Task: estimate the HSE06 result for a Ti_i center in zincblende GaAs (F-43m, cubic) (charge +1, spin 3/2, about Td symmetry, nucleus: As with 4 Ga at 2.39 to 2.46 Å, 5.02 Å from the atom with the most spin, mean of 4 alike) (remark: the isotropic part lacks core polarization; in a test radical the isotropic part was over 25% off the all-electron value).
Answer: isotropic part of the ⁷⁵As hyperfine interaction 9.50 MHz and ⁷⁵As anisotropic hyperfine constant b (A∥ = a + 2b) -0.66 MHz